Computed values

We ran r²SCAN on Mg2HgZnS4 in I-42m, no. 121 and found that its ΔHf is -1.1 eV/atom.

When LaBiO2S in I4mm, no. 107 is calculated with LDA, the ΔHf is -2.3 eV/atom.

When Cu2AlBSe4 in I-4 is calculated with r²SCAN, the ΔHf is -0.5 eV/atom.

We ran HSE06 on ScCoRhSi2 in I-4m2, no. 119 and found that its ΔHf is -0.9 eV/atom.

We ran r2SCAN+rVV10 on IrAl5 in I4/mcm and found that its ΔHf is -0.5 eV/atom.

When Sc2SnS in R-3m, no. 166 is calculated with r²SCAN, the ΔHf is -1.4 eV/atom.

When Ni2In in Fd-3m, no. 227 is calculated with SevenNet-l3i5 (machine-learned potential), the ΔHf is -0.1 eV/atom.

We ran OFR2 on Nb6RuSn in Pm-3, no. 200 and found that its ΔHf is -0.2 eV/atom.

When Cu2SiTe3 in Cmc21, no. 36 is calculated with LDA (remark: doubtful: it includes the strain energy of another functional's geometry), the ΔHf is 0.0 eV/atom.

When Y2BiSbSe6 in Pm, no. 6 is calculated with WC (remark: doubtful: it includes the strain energy of another functional's geometry), the ΔHf is -1.1 eV/atom.

We ran rSCAN on CuGa2AsS2 in I-4m2, no. 119 (remark: doubtful: it includes the strain energy of another functional's geometry) and found that its ΔHf is -0.6 eV/atom.

We ran r2SCAN+SOC on RaGa2H6 in R3m and found that its ΔHf is -0.1 eV/atom.

When Au2In2TeSe3 in C2, no. 5 is calculated with MACE-MPA-0 (machine-learned potential), the ΔHf is -0.3 eV/atom.

We ran HSE06 on MgPt2In in P4/mmm and found that its ΔHf is -0.8 eV/atom.

We ran PBEsol on CoIrGe2Si2 in R-3m, no. 166 and found that its ΔHf is -0.3 eV/atom.

We ran SCAN on SrCdO2 in R-3m, no. 166 (remark: doubtful: it includes the strain energy of another functional's geometry) and found that its ΔHf is -2.1 eV/atom.